Computed values

When an extra H atom at the dangling bond of a Si atom bound to three C atoms in the vicinity of the SiO$_2$/4H-SiC(1-100) interface (distance 0.4 Å from interface 2 into 4H-SiC) is calculated with r²SCAN (remark: one site in one model; shallow levels aren't counted; a lower structure may be missing), the stable charge state across the 4H-SiC band gap is 0.00 e.